Calculated properties

the gas-phase insertion TaBr5 + GeH2 → Ta(GeH2Br)Br4 | collision theory for hard spheres 5 Å across (remark: not checked against measurements; no saddle was found, and the real rate may be far lower; may be far slower at low pressure) | log10 of an upper bound on the rate constant in cm³ molecule⁻¹ s⁻¹ (100 °C, high-pressure limit): -9.6 | log10 of an upper bound on the rate constant in cm³ molecule⁻¹ s⁻¹ (200 °C, high-pressure limit): -9.5 | log10 of an upper bound on the rate constant in cm³ molecule⁻¹ s⁻¹ (300 °C, high-pressure limit): -9.5 | log10 of an upper bound on the rate constant in cm³ molecule⁻¹ s⁻¹ (400 °C, high-pressure limit): -9.4
O vacancy near the nitrided SiO2/4H-SiC interface (polar faces), 0.4 Å into the amorphous SiO2 from interface 1, the Si face, (0001), of 4H-SiC against nitrided SiO2, total charge 0, reaction: Si-Si + NH3 → Si-NH2 + H-Si | HSE (remark: one path at one site in one model; an end point may not be fully relaxed; may include a change elsewhere in the stack; more than one step, with one saddle converged; the path dips below its start; not checked against measurements) | forward barrier: 0.63 eV
ZrSi2 (Cmcm), one S atom captured by the Zr monovacancy, S coordination: 2 Si + 5 Zr, off-lattice host Si | PBEsol on rescaled r²SCAN geometries (remark: not checked against measurements) | binding energy of interstitial S to the vacancy (positive if they attract, without zero-point energy): 2.31 eV | binding energy of interstitial S to the vacancy (positive if they attract, with zero-point energy from r2SCAN): 2.31 eV
monoclinic HfO2 (P2_1/c), substitutional Sn on the Hf site paired with substitutional Nb on the Hf site (Sn(Hf)–Nb(Hf)), charge -2, spin 1/2, about C1 symmetry, nucleus: O with 3 Hf at 2.07 to 2.32 Å and 1 Nb at 2.27 Å, 2.27 Å from the atom with the most spin | PBEsol on HSE06 geometries | isotropic ¹⁷O hyperfine coupling a: 0.26 MHz | axial ¹⁷O hyperfine coupling b (A∥ = a + 2b): -3.50 MHz | net spin on the atom (in its Voronoi cell): 0.036 electrons
breakdown of Al(CH3)Cl2 already adsorbed on cobalt (0001) into AlCl2* and CH3* | harmonic transition-state theory on rev-vdW-DF2 (remark: this method missed its lab check on barriers; the barrier may be far too high, as the path may not begin at the reactant's lowest pose; no saddle, as the path falls straight to the products) | log10 of the backward rate constant in s⁻¹ (300 °C, per site at unit coverages): 10.1 | log10 of the reaction probability per collision from the gas (300 °C): 0.0
β-Si3N4(0001) with 6.0 F and 6.0 NH per nm², C atom (in C4H10Al; bonded to 2 H, C and Al; one of 2 alike) of reacted AlEt3 (split into C4H10AlF (with F from the slab, on F) and C2H5 (on Si)), coverage 0.67 per nm² | r²SCAN on r²SCAN+rVV10 geometries (remark: other products may be lower) | Bader charge of C (ground state): -0.65 e | Bader charge of C (with the core hole, counting its charge): -1.32 e | adsorbate's gain of Bader electrons with the core hole (which overstates the charge transfer): 0.09 | range of the initial-state C 1s shifts over the like atoms (highest less lowest): 0.12 eV
ordered Hf0.5Zr0.5O2 (Pc), substitutional Rh on the Hf site (Rh(Hf)), polar orthorhombic phase, Hf and Zr in alternate (001) planes, charge +1, spin 1, about C1 symmetry, nucleus: O with 1 Rh at 1.95 Å, 1 Hf at 2.07 Å and 1 Zr at 2.22 Å, 1.95 Å from the atom with the most spin | DD-PBE0 on HSE06 geometries | isotropic ¹⁷O hyperfine coupling a: -4.43 MHz | axial ¹⁷O hyperfine coupling b (A∥ = a + 2b): -5.95 MHz | quadrupole coupling eQVzz/h of ¹⁷O: -6.47 MHz | net spin on the atom (in its Voronoi cell): 0.054 electrons
Hf(HBr)NBr2* → HfNBr2* + HBr* on Hf/N-terminated HfN(100) | harmonic transition-state theory on rev-vdW-DF2 (remark: this method missed its lab check on barriers; freeing the products takes more than this barrier; a reactant or product has no intact minimum) | log10 of the forward rate constant in s⁻¹ (200 °C): 11.7 | log10 of the forward rate constant in s⁻¹ (300 °C): 11.8 | log10 of the forward rate constant in s⁻¹ (400 °C): 11.9
2H-WSe2 (space group P63/mmc) with Ti replacing 4.17% of the W atoms (6.7×10²⁰ cm⁻³), layered bulk, neutral dopants in a periodic supercell, undoped r2SCAN+rVV10 lattice parameters, without SOC | r²SCAN on r²SCAN+rVV10 geometries (remark: not checked against measurements; the sampled k-points may miss some valleys) | Fermi level below the valence band edge (undoped host with as many holes in jellium): 0.391 eV
periclase (MgO), O vacancy paired with substitutional Ti on the Mg site (V(O)–Ti(Mg)), ground-state structure at each charge state q | DD-r²SCAN (remark: the supercell may bias an open shell's anisotropy; not checked against measurements) | slope of the formation energy with tensile biaxial strain in the (001) plane (charge 0, minimum over orientations): -94 meV/% | slope of the formation energy with tensile biaxial strain in the (001) plane (charge 0, maximum over orientations): -64 meV/% | slope of the formation energy with tensile strain under uniaxial stress along [110] (charge 0, minimum over orientations): -44 meV/% | slope of the formation energy with tensile strain under uniaxial stress along [110] (charge 0, maximum over orientations): -30 meV/%
Si(100)-(2×1) with 0.5 ML OH and 0.5 ML H (one of each on every dimer, OH all on one side of the row), band of the Si-O stretch of OH bonded to Si (one mode per cell) at the reacting site after the step O-H* + MoO2Cl2 → O-MoO2Cl* + HCl, lateral cell size 1.2 nm² | rev-vdW-DF2 (remark: the product may have lower forms) | mean length of the stretching bonds: 1.680 Å
the aqueous conversion of [Au(SO4)2(H2O)2]⁻ (square planar, singlet, ligand bound by 2 sulfuryl O) to [Au(HSO4)(SO4)(OH)(H2O)]⁻ (square planar, singlet, ligand bound by 2 sulfuryl O, protonated at sulfuryl O), balanced by liquid water; ligand, in any protonation state: sulfate | r²SCAN-D4/SMD//B3LYP-D4 with no outer waters (remark: not checked against measurements) | standard Gibbs energy change at 25 °C: 3.9 kJ/mol
gas-phase dissociative electron attachment e⁻ + AsH(NEt2)2 → AsH(NEt2)⁻ + NEt2 | PBE0-D3(BJ)//ωB97X-D3(BJ) (remark: not checked against measurements) | thermochemical threshold energy at 0 K: 1.22 eV
alpha-Al2O3, substitutional Zn on the Al site paired with substitutional Cl on the O site (Zn(Al)–Cl(O)), ground-state structure at each charge state q | HSE (remark: not checked against measurements) | relaxation volume (charge 0): 16.1 Å³ | slope of the formation energy with tensile biaxial strain in the (001) plane (charge 0): -418 meV/% | slope of the formation energy with tensile strain under uniaxial stress along [100] (charge 0, minimum over orientations): -160 meV/% | slope of the formation energy with tensile strain under uniaxial stress along [100] (charge 0, maximum over orientations): -126 meV/%
the aqueous cleavage of the Ge-Ge bond of Ge(OGeH3)(GeH3)2-GeH3 (a cluster model of germanium under its native oxide) by OH⁻, 3 further explicit waters, etchant at 1 mol/L, direct path with no adduct | r²SCAN-D4/SMD//B3LYP-D4 (remark: this method missed its lab check; a structure keeps a stray imaginary mode) | Gibbs energy of the intermediate relative to the separated reactants (with the bond broken and a new group on the center, 25 °C): 57.6 kJ/mol
zinc-blende GaP (F-43m), Te on P's site next to interstitial H, charge +1, spin 1/2, about Cs symmetry, nucleus: Te with 4 Ga at 2.62 to 2.66 Å and 1 H at 2.64 Å, part of the defect, 5.98 Å from the atom with the most spin | HSE (remark: this charge is never the stable one; the isotropic part lacks core polarization; in a test radical the isotropic part was over 25% off the all-electron value) | isotropic ¹²⁵Te hyperfine coupling a: 10.2 MHz | axial ¹²⁵Te hyperfine coupling b (A∥ = a + 2b): -6.00 MHz
amorphous In-Ga oxide (In:Ga = 1:2), O atom (bonded to 1 In and 2 Ga; 3.14 Å from the defect) at an O vacancy holding one H (charge -1; as H on metal; the missing O was bonded to 1 In and 2 Ga; nearest metals Ga at 1.5 Å, In at 1.6 Å, Ga at 2.3 Å, Ga at 3.3 Å and In at 3.4 Å) | r²SCAN (remark: such values missed their lab check; a learned potential made the glass; metals trap two of the electrons, and in HSE06 such forms are almost never as stable as charge +1) | quadrupole coupling C_Q of ¹⁷O: 5.60 MHz | field-gradient asymmetry η: 0.21
atomic I coadsorbed with 7.8 preadsorbed CO per nm² on Ir(111), simulation cell of 1.03 nm² in the surface plane | rev-vdW-DF2 (remark: the layer rearranges into a higher form than its reference, and a lower one may exist) | net Bader charge on the adsorbate: 0.09 e | work function change on adsorption: -0.27 eV | highest harmonic wavenumber of the adsorbate: 122 cm-1
hexagonal InN, substitutional Ti on the In site (Ti(In)), q = +1, without phonon-carrier scattering, orientational average | PBEsol (partly with r²SCAN force constants) + T-matrix and Boltzmann transport (remark: the same calculation in r2SCAN missed its lab check on dopants that give free carriers; the defect's scattering is probably a little low; from a small supercell, whose images affect the defect strongly; the host's gap nearly or wholly closes in this functional) | threshold defect concentration (lowering the lattice thermal conductivity at 300 K by 10%): 8e+18 cm⁻³ | threshold defect concentration (lowering the lattice thermal conductivity at 300 K by 50%): 1.6e+20 cm⁻³
H interstitial in amorphous In-Sn-Zn-O (In:Sn:Zn = 1:1:1), independent structural model 2 with 150 atoms | r²SCAN + transition-state theory (remark: a learned potential made the glass; the activation energy is too high, to judge by measurements on In-Ga-Zn oxides) | log10 of the defect's diffusivity in cm²/s (charge +1, at 100 °C): -20.1 | log10 of the defect's diffusivity in cm²/s (charge +1, at 200 °C): -16.4 | log10 of the defect's diffusivity in cm²/s (charge +1, at 300 °C): -14.0 | log10 of the defect's diffusivity in cm²/s (charge +1, at 400 °C): -12.3
α-PbO2-type TiO2 with 1 Zn for Ti and 1 W for Ti in 16 formula units, lowest arrangement found, stress-free | r²SCAN+rVV10 (remark: this method missed its lab check; these methods wrongly put other TiO2 phases below rutile; the α-PbO2-type cell's phonons weren't tested) | energy relative to the rutile phase: -13.2 meV per formula unit
α-quartz SiO2 (P3221), Ge on Si's site next to interstitial Cu, charge +2, spin 1/2, about C1 symmetry, nucleus: Ge with 4 O at 1.68 to 1.81 Å, part of the defect, 2.84 Å from the atom with the most spin | HSE | quadrupole coupling eQVzz/h of ⁷³Ge: -52.5 MHz | field-gradient asymmetry η: 0.83 | net spin on the atom (in its Voronoi cell): 0.000 electrons | net s spin on the atom (in its PAW sphere): -0.001 electrons | net d spin on the atom (in its PAW sphere): -0.001 electrons
reaction Ni(tmeda)Cl2(g) + H2O(g) → Ni(s) + tmeda(g) + 1/2 O2(g) + 2 HCl(g), tmeda: tetramethylethylenediamine | RPBE//rev-vdW-DF2 (remark: this method missed its lab check, putting depositions too far uphill) | electronic reaction energy: 2.68 eV | reaction free energy with each gas at 1 bar (200 °C): 1.25 eV | reaction free energy with each gas at 1 bar (300 °C): 1.01 eV | reaction free energy with each gas at 1 bar (400 °C): 0.78 eV
Os (P6_3/mmc), Se substituting for Os at the I2 intrinsic stacking fault on (0001) | r²SCAN | Bader charge of Se (on the site nearest the fault plane): -0.18 e | distance from Se to its nearest atom (on the site nearest the fault plane): 2.631 Å | Bader charge of Se (far from the fault): -0.11 e | distance from Se to its nearest atom (far from the fault): 2.60 Å | relaxation volume (far from the fault): 3.3 Å³
gaseous SbCl2(NiPr2), name: dichloro(diisopropylamido)antimony | ωB97M-V//ωB97X-D3(BJ) (remark: not checked against measurements; the ion is at best metastable) | adiabatic ionization energy: 7.77 eV
Zn at the coincidence boundary between Mo (110) and Ti (0001), A = 1.05 nm² per solute, coincidence lattice of 15:14 surface meshes, azimuthal rotation 0.4°, Ti strained by 1.4% and -0.6% | RPBE (remark: the same calculation in r2SCAN missed its lab check; an idealized interface, with no sites tried inside the Ti; the partner has distorted; may depend strongly on the coverage; the host has moments that may be an artifact) | Rice-Wang change in the work of separation per solute atom (negative if embrittling) (solute on the Ti fracture surface): 0.07 eV
gaseous Si(nPr)(OMe), name: methoxo(propyl)silicon | binary-encounter-Bethe (BEB) theory on G0W0 levels//ωB97X-D3(BJ) (remark: not checked against measurements) | electron-impact ionization rate coefficient (Maxwellian electrons, kT = 2 eV): 6.1e-16 m³/s | electron-impact ionization rate coefficient (Maxwellian electrons, kT = 3 eV): 4.2e-15 m³/s | electron-impact ionization rate coefficient (Maxwellian electrons, kT = 5 eV): 2.5e-14 m³/s | electron-impact ionization rate coefficient (Maxwellian electrons, kT = 10 eV): 1.3e-13 m³/s
[Ru(HO2)2(H2O)4]²⁺/[Ru(HO2)2(H2O)4]⁺ redox pair in water, ligand, in any protonation state: peroxide | PBE0-D3(BJ)/SMD//B3LYP-D4 with 12 explicit outer waters (remark: the method's mean absolute error on like measurements is 0.19 V; a ligand is largely a radical, so the oxidation state is only formal) | standard reduction potential vs SHE: 0.99 V
NaCl-type SrO with 1 Mg substituted for Sr per 16 formula units, sp. gr. R3m, zero-stress lattice held fixed, one domain at 0 K, pseudocubic a, b, c from shortest to longest | GGA-PBEsol (remark: not checked against measurements) | permittivity between fields of ±1 MV/cm (along c): 18.5 | polarization induced by 1 MV/cm (along c, in the stiffer sense): 1.53 μC/cm² | energy density stored at 1 MV/cm (along c, in the stiffer sense): 0.76 J/cm³ | polarization induced by 1 MV/cm (along c, in the softer sense): 1.58 μC/cm² | energy density stored at 1 MV/cm (along c, in the softer sense): 0.79 J/cm³
ZrB2 (P6/mmm), Zn on Zr's site | optB86b-vdW on r²SCAN geometries (remark: not checked against measurements; may not be converged with the cell's size) | solution energy (against bulk Zn and bulk Zr): 4.64 eV
gaseous GeMe3(NEtMe), name: (ethylmethylamino)trimethylgermane | binary-encounter-Bethe (BEB) theory on G0W0 levels//ωB97X-D3(BJ) (remark: not checked against measurements) | total electron-impact ionization cross section at 50 eV: 24.1 Å² | total electron-impact ionization cross section at 70 eV: 25.2 Å² | total electron-impact ionization cross section at 100 eV: 24.2 Å² | total electron-impact ionization cross section at 200 eV: 18.8 Å² | total electron-impact ionization cross section at 500 eV: 10.8 Å² | total electron-impact ionization cross section at 1000 eV: 6.53 Å²
amorphous Ga-Zn mixed oxide with a molar Ga-to-Zn ratio of 2:1, O atom (neighbours Ga at 1.82 Å (which has 4 O), Ga at 1.83 Å (4 O), Zn at 2.03 Å (4 O)), quenched sample no. 3, free of defects | LAK ΔSCF on r²SCAN geometries (remark: not checked against measurements; a learned potential made the glass) | core-level O 1s binding-energy shift (relative to its element's mean in the defect-free film): 0.05 eV